Task: estimate the DSH result for Ga3ScO6 (R-3).
Answer: computed direct band gap 5.702 eV

Task: estimate the B1WC result for Pd3PtAg2S6 (P-3m1) (at 8 GPa).
Answer: computed direct band gap 1.031 eV